DFT results

## GeSi (C2/m, no. 12)
r²SCAN results
mean net atomic charge of Ge from Bader analysis: -0.27 e
mean net atomic charge of Si from Bader analysis: 0.27 e

## vanadium(IV) fluoride (P2_1/c, no. 14)
r2SCAN+U+rVV10 results
mean net atomic charge of V from Bader analysis: 2.44 e
mean net atomic charge of F from Bader analysis: -0.61 e

## Ca2Ag3Al5 (P-4m2, no. 115)
r²SCAN results
mean net atomic charge of Ca from Bader analysis: 1.39 e
mean net atomic charge of Ag from Bader analysis: -1.02 e
mean net atomic charge of Al from Bader analysis: 0.05 e

## Ir2InSi (P2/m, no. 10)
r²SCAN results
mean net atomic charge of Ir from Bader analysis: -1.15 e
mean net atomic charge of In from Bader analysis: 0.67 e
mean net atomic charge of Si from Bader analysis: 1.63 e